{"compound": "Mg₈Pt₂Si", "space_group": "Immm, orthorhombic", "method": "r²SCAN", "average Bader volume per Mg atom [Å³]": 6.8, "average Bader volume per Pt atom [Å³]": 51.3, "average Bader volume per Si atom [Å³]": 45.7}
{"compound": "C₁₈H₁₄Br₄", "space_group": "P1̄, triclinic", "method": "r²SCAN+rVV10", "average Bader volume per C atom [Å³]": 10.2, "average Bader volume per H atom [Å³]": 6.5, "average Bader volume per Br atom [Å³]": 34.6}